## initially clean m-HfO2(-111) carrying 0.8 added HF per nm², recoil ejection of HfF from the surface, 16.88 eV recoil along the outward surface normal applied to HfF as a unit, bridging ligands included, 6 Hf-O and 1 F-Hf surface bonds, Hf 1.71 Å beneath the topmost atom, 1.31 nm² supercell, T = 0 K, single MD trajectory
r2SCAN molecular dynamics results
remark: may be off, as the trajectory didn't conserve energy well
outgoing polar angle θ_out of HfFO(OH) at the point of escape: 65 deg
lateral kinetic energy of HfFO(OH) as it clears the surface: 1.41 eV
kinetic energy of the HfFO(OH) group about its centre of mass as it comes free: 0.76 eV
slab kinetic energy at the moment of HfFO(OH) escape: 2.32 eV
largest slab-atom displacement at the moment the ejected HfFO(OH) comes clear: 0.79 angstrom

## MoN (space group Pnma), F trapped at a vacancy of Mo, F next to 2 Mo and 3 N, host N displaced off the lattice sites, including the vacancy's formation, F taken from HF with release of H2, removed Mo referred to the pure element
r2SCAN+rVV10 on rescaled r2SCAN geometries results
remark: not checked against measurements; the defect's cell may have distorted, which slightly raises its energy
solution energy E_sol excluding zero-point energy: 3.37 eV
solution energy including r2SCAN zero-point energy: 3.33 eV

## polar orthorhombic (Pca21) Hf0.5Zr0.5O2 with Sr on 3.12% of the cation sites and compensating vacancies on 1.56% of the O sites, (111) film at 0% biaxial strain, one quasi-random Zr16Hf15SrO63 cell, uniform polarization reversal with oxygen crossing the cation planes, through Pbcm
r2SCAN+rVV10 results
average displacement of the anions with respect to the cations: 0.689 angstrom
effective anion charge averaged over the switching path: -2.02 e

## 4H-SiC, complex formed by Sc substituting for Si and Ga substituting for Si, 4H polytype, charge -1, spin 1/2, on the hexagonal site of Si and the quasi-cubic site of Si, about Cs symmetry, nucleus: C with 4 Si at 1.87 to 1.90 Å, 2.82 Å from the atom with the most spin, mean of 2 alike
r2SCAN on HSE06 geometries results
atomic spin population (Voronoi partitioning): 0.054 electrons

## a free-standing (001) film of 6 cation layers cut from monoclinic (P21/c) ZrO2, 2×1 cell, bare, doped with 2 Dy for Zr and 1 O vacancy per 54 Å² cell, dopants in the outermost cation layer
LDA on r2SCAN+rVV10 geometries results
remark: not checked against measurements
solution energy per Dy from bixbyite-type (C-type) Dy2O3, precipitating monoclinic ZrO2: -0.240 eV per Dy
dopant-induced shift in the vacuum-level step ΔE_vac (dopant side minus far side): -1.04 eV

## non-crystalline In–Ga–Zn oxide with [In]:[Ga]:[Zn] = 1:2:1, In atom (bonded to 6 O; 3.93 Å from the defect) at an O vacancy holding two H (charge 0; as two H on metals; the missing O was bonded to 2 In, 1 Ga and 1 Zn; nearest metals Zn at 2.1 Å, In at 2.2 Å, Ga at 2.3 Å, In at 2.4 Å and In at 3.3 Å)
HSE06 on r2SCAN geometries results
remark: such values missed their lab check, which had only other elements; a learned potential made the glass; the sign means little, as η is near 1
C_Q(¹¹⁵In): 236 MHz

## non-polar orthorhombic (Pbcn) Hf0.5Zr0.5O2 with Zn on 3.12% of the cation sites and W on 3.12% of the cation sites, stress-free, one quasi-random Hf15Zr15ZnWO64 cell
r2SCAN+rVV10 results
remark: not checked against measurements
pseudocubic short-axis length: 4.945 angstrom
intermediate pseudocubic lattice parameter: 5.190 angstrom
longest pseudocubic lattice constant: 5.673 angstrom

## transition state of the gas-phase protolysis Cu(iPr-amd) + (CH3)3CNH2 → Cu((CH3)3CNH) + HiPr-amd, singlet path; HiPr-amd: N,N'-diisopropylacetamidine, iPr-amd: N,N'-diisopropylacetamidinate
ωB97X-D3(BJ) results
length of the developing hydrogen–nitrogen bond: 1.28 angstrom
BO_Mayer(H–N) of the forming bond: 0.49

## amorphous In-Ga-Zn oxide (In:Ga:Zn = 2:3:1), In atom (bonded to 6 O; 3.28 Å from the defect) at an O vacancy (charge 0; the missing O was bonded to 1 In, 1 Ga and 2 Zn; nearest metals Ga at 1.3 Å, Zn at 1.8 Å, Zn at 1.9 Å, In at 2.4 Å and In at 3.3 Å)
DFT (r2SCAN) results
remark: not checked against measurements; a learned potential made the glass; with the core hole its sign may differ
In 1s binding energy shift in the initial-state approximation, relative to the In mean in the pristine film: -0.72 eV
initial-state chemical shift of the In 1s XPS binding energy from the same atom's defect-free value: -0.83 eV

## a-InGaZnO4 terminated by OH at an areal density of 6.9 nm⁻², band of the symmetric Zn-O stretch of O bonded to Al and two Zn (mixed with the Zn-O stretch of OH bonded to two Zn; In-O stretch of OH bonded to Al and In; one mode per cell) at the reacting site after the step O-AlCl2* + H2O → O-AlCl(OH)* + HCl (earlier: AlCl3 monomer binds at O-H and loses Cl as HCl), cell area 1.2 nm²
DFT (PBEsol) results
remark: such values missed their lab check in r2SCAN+rVV10; one small patch, and a learned potential made the glass; the product may have lower forms; less sure, as it couples to atoms that were held
harmonic frequency: 434 cm^-1

## Ru (space group P63/mmc), cleavage fracture on a (0001) plane decorated with Ta_Ru substitutional defects, tantalum sheet concentration 3.95/nm², equivalent to 1 in every 4 primitive planar cells, neutral supercell, split at an interlayer distance of 2.13 Å
DFT (r2SCAN) results
remark: this method missed its lab check
change in relaxed ideal work of fracture per Ta atom (energy at the new surface minus that in the bulk, negative if embrittling): -0.06 eV
change in relaxed work of separation ΔW_sep/W_sep,0 relative to the pure crystal: -0.6 %

## amorphous In-Ga oxide (In:Ga = 1:1), Ga atom (with a share of the trapped electrons; neighbours O at 1.84, 1.94, 2.06 and 2.21 Å; nearest metal In at 2.69 Å; 1.7 Å from the defect) at an O vacancy holding one H (charge -1; as H on metal; the missing O was bonded to 3 In and 1 Ga; nearest metals Ga at 1.7 Å, In at 2.0 Å, In at 2.4 Å, In at 2.7 Å and In at 2.9 Å)
LAK ΔSCF on r2SCAN geometries results
remark: not checked against measurements; a learned potential made the glass; the structure isn't a minimum in HSE06; it may ionize in a larger cell; metals trap two of the electrons, and in HSE06 such forms are almost never as stable as charge +1; without the cell's charged background, about 0.2 eV higher per unit of positive charge
Ga 2p core-level binding energy shift relative to the Ga average in the defect-free film: -1.08 eV

## single F atom inserted into amorphous TaN, before zero-point correction, for one supercell, atom in its lowest-energy position 2.23 Å, 2.31 Å and 2.33 Å from three nearby Ta atoms
DFT (r2SCAN) results
remark: not checked against measurements; a most stable site has a host atom moved to another place, and a lower one may have been missed; a learned potential made the glass
solution energy E_sol at the lowest-energy site (per atom, referenced to F2 gas): -4.13 eV

## W (space group Im-3m), step edge parallel to [-111] between (211) terraces, obtained from the unreconstructed stepped (734) surface with single-layer steps and 15.6 Å terraces
RPBE on rescaled PBEsol geometries results
remark: rough, as it depends on the slab's thickness; such dipoles came out smaller than the few measured ones
step dipole moment per repeat unit (positive when it reduces the work function): -0.030 D

## non-crystalline In–Ga–Zn oxide with [In]:[Ga]:[Zn] = 4:1:1, O atom (bonded to 3 In; 2.75 Å from the defect) at an O vacancy (charge +2; the missing O was bonded to 3 In; nearest metals In at 2.3 Å, In at 2.4 Å, In at 2.8 Å, In at 3.6 Å and In at 3.6 Å)
DFT (r2SCAN) results
remark: not checked against measurements; a learned potential made the glass; includes a lasting rearrangement of the glass; without the cell's charged background, about 0.2 eV higher per unit of positive charge; with the core hole its sign may differ
O 1s binding energy shift in the initial-state approximation, relative to the O mean in the pristine film: -0.17 eV
initial-state chemical shift of the O 1s XPS binding energy from the same atom's defect-free value: 0.39 eV

## clean Ir(111), ordered monolayer of the phosphonic acid C12H24F3O3P (R-PO(OH)2 → RPO3H* + ½ H2, R = 12,12,12-trifluorododecyl), molecular coverage 4.49 nm⁻², 2 per periodic cell
rev-vdW-DF2 results
remark: not checked against measurements
work function of the unfunctionalized surface: 5.78 eV

## Cu(P(CH3)3)Cp + O2 thermal ALD process for Cu on Cu(111), doses: 10 Pa for 2 s then 100 Pa for 10 s, with 5 s purges
a mean-field microkinetic model on optB88-vdW//rev-vdW-DF2 (worse than guessing on published processes) results
remark: this model missed its lab check; the growth of metal is probably false, as such processes give oxides; the precursor already loosens a ligand as it lands; the model has no sink for the precursor's carbon, so any that stays limits growth; saturation is unsure, as dense layers rebuild the surface; the window has gaps
T_min of the ALD window (scan range 50–400 °C): 200 °C

## RuAl(110)/SiO2(0001) coincidence interface (α-quartz, O-terminated), Ta on Al site, 1 solute per 1.26 nm², 10:6 surface unit cell match, twist angle 0°, SiO2 strain 1.1% and -1%
DFT (r2SCAN) results
remark: this method missed its lab check; an idealized interface, with no sites tried inside the SiO2; the partner has distorted; may not be fully relaxed; the host has moments that may be an artifact; the interface was relaxed in a higher electronic state; the conductor would break within itself first; the fracture surfaces are metastable; the bare oxygen-rich face may have a lower form
Rice-Wang ΔW_sep per solute, solute retained on the cleaved RuAl surface (< 0 embrittling): 0.07 eV
W_sep(segregated) − W_sep(clean) per unit area, solute on the RuAl fracture surface: 0.01 J m⁻²

## rhombohedral LaAlO3 (space group R-3c), As migration by the interstitial mechanism, path: the lowest for long-range travel, charge -1
DFT (r2SCAN) results
remark: rough, as the host's stress is far from linear; depends on the cell's size; a rival form or path lies close; not checked against measurements
migration barrier at a hydrostatic volumetric strain of -1.5%: 1.209 eV
migration barrier at a hydrostatic volumetric strain of +1.5%: 0.928 eV
E_m under [100] uniaxial stress at -1% strain (most favourable orientation): 1.185 eV

## surface step Si2H6* → SiH3SiH2* + H* on the Ni termination of δ-Ni2Si(100) (cell axes b < a < c) covered beforehand with 2.9 CH2CHCH2 per nm², surface cell area 1.05 nm²
rev-vdW-DF2 results
remark: this method missed its lab check on clean surfaces' barriers; the layer rearranges into a higher form than its reference, and a lower one may exist
transition-state energy referenced to the vapor-phase reactant: -1.75 eV
transition-state energy relative to that on the clean surface, both referenced to the gas phase: 1.23 eV

## single S atom on free-standing 1L h-BN with a single B vacancy rimmed by 3 substitutional O atoms, at the point of landing
r2SCAN+rVV10 results
highest harmonic normal-mode frequency of the guest with all host atoms fixed: 351 cm^-1
harmonic wavenumber ν̃ of the 2nd highest guest mode (rigid membrane): 125 cm^-1
harmonic vib. freq. of the guest (3rd highest, fixed host): 124 cm^-1

## bare Mo(110), C atom (in C2H6N; bonded to 3 H and N; one of 2 alike) of reacted W(NtBu)2(NMe2)2 (split into C10H24N3W (on Mo) and C2H6N (on Mo)), coverage 0.65 per nm²
r2SCAN ΔSCF on r2SCAN+rVV10 geometries results
remark: its lab check passed, but had no case like this; other products may be lower
C 1s core-level binding energy relative to E_F (calibrated against one experimental peak): 285.49 eV

## solid Pb(C9H10NS2)2 (C9H10NS2 has SMILES CN(Cc1ccccc1)C(=S)[S-]), P2/c phase, molecular solid, 2 formula units in each primitive cell
rev-vdW-DF2 results
remark: this method missed its lab check on differences between like compounds
ZPE correction to the sublimation energy: -4.9 kJ mol⁻¹

## Ga-Zn-O in the amorphous phase (Ga:Zn at. ratio 5:1), Ga atom (bonded to 5 O; 3.99 Å from the defect) at an O vacancy (charge 0; the missing O was bonded to 3 Ga; nearest metals Ga at 1.6 Å, Ga at 1.7 Å, Ga at 2.1 Å, Zn at 2.8 Å and Ga at 3.0 Å)
LAK on r2SCAN geometries results
remark: such values missed their lab check; a learned potential made the glass
⁷¹Ga NMR quadrupolar coupling parameter C_Q: -16.6 MHz